Calculated properties

formula	space group	system	functional	energy in PBEsol above the mixture of its competing phases [meV per atom]
rhombohedral NdMo6Te8	R-3	compare: mixture	PBEsol against the same mixture	40
cubic Sc4PtAl	F-43m	compare: mixture	PBEsol against the same mixture relaxed again	13
tetragonal SrCoGe3	I4mm	compare: mixture	PBEsol against the same mixture relaxed again	-37
orthorhombic Sc4Bi3Se	Cmmm	compare: mixture	PBEsol against the same mixture relaxed again	39
Y3Se3S	I4132	compare: mixture	PBEsol against the same mixture relaxed again	27
tetragonal Hf2TiO6	P42/mnm	compare: mixture	PBEsol against the same mixture relaxed again	63
tetragonal RhCu2Ga7	P4/mnc	compare: mixture	PBEsol against the same mixture relaxed again	11
Fe7InN2	Fm-3m	compare: mixture	PBEsol against the same mixture relaxed again	11
lacunar spinel GaNb4Se8	-	compare: mixture	PBEsol against the same mixture relaxed again	20